Simulation summary

Formula; Case; Theory; Remark; ΔE_diss(0 K) [eV]
gas-phase dissociation SiCl2(NHtBu) → SiCl2 + NHtBu; -; ωB97M-V//ωB97X-D3(BJ); not checked against measurements; 2.41
the gas-phase dissociation Ru(CO)2(PH3) → Ru(CO)2 + PH3; -; r²SCAN-D4//ωB97X-D3(BJ); not checked against measurements; 1.44
cleavage of the GeBr2–H bond in gas-phase GeHBr2; -; B2GP-PLYP-D3(BJ)//ωB97X-D3(BJ); not checked against measurements; 1.29
gas-phase dissociation EtPO3H2 → CH3CHP(O)(OH)2 + H; parent molecule: ethylphosphonic acid; PBE0-D3(BJ)//ωB97X-D3(BJ); not checked against measurements; 4.04
the gas-phase dissociation BMe2(NHtBu) → BMe(NHtBu) + CH3; -; r²SCAN-D4//ωB97X-D3(BJ); not checked against measurements; 3.91
gas-phase dissociation Si(iPr)Cl3 → SiCl3 + iPr; -; B2GP-PLYP-D3(BJ)//ωB97X-D3(BJ); not checked against measurements; 3.69
cleavage of the GeClBr–Br bond in gas-phase GeClBr2; -; PBE0-D3(BJ)//ωB97X-D3(BJ); not checked against measurements; 1.57
cleavage of the Ru(PF3)3–H bond in gas-phase RuH(PF3)3; -; r²SCAN-D4//ωB97X-D3(BJ); "not checked against measurements; a ground state's spin is unsure"; 2.81
cleavage of the COCl2–Cl bond in gas-phase CCl3O; parent molecule: trichloromethoxy radical; B2GP-PLYP-D3(BJ)//ωB97X-D3(BJ); not checked against measurements; -0.82
gas-phase dissociation Se(NEtMe)(OH) → Se(OH) + NEtMe; -; B2GP-PLYP-D3(BJ)//ωB97X-D3(BJ); not checked against measurements; 2.23
gas-phase dissociation TiMeCl2 → TiMeCl + Cl; -; CCSD(T)//ωB97X-D3(BJ); not checked against measurements; 4.90
loss of OH from BH2(OH) to give BH2 in the gas phase; -; r²SCAN-D4//ωB97X-D3(BJ); not checked against measurements; 6.26
gas-phase dissociation BCl2(OiPr) → BCl2 + OiPr; -; B2GP-PLYP-D3(BJ)//ωB97X-D3(BJ); not checked against measurements; 5.91
loss of H2O from NiCl2(OH2) to give NiCl2 in the gas phase; -; B2GP-PLYP-D3(BJ)//ωB97X-D3(BJ); not checked against measurements; 0.80
the gas-phase dissociation Zr(OMe)4(NH3) → Zr(OMe)4 + NH3; -; B2GP-PLYP-D3(BJ)//ωB97X-D3(BJ); not checked against measurements; 0.54
gas-phase dissociation ReO2(NMe2) → ReO(NMe2) + O; -; B2GP-PLYP-D3(BJ)//ωB97X-D3(BJ); not checked against measurements; 7.52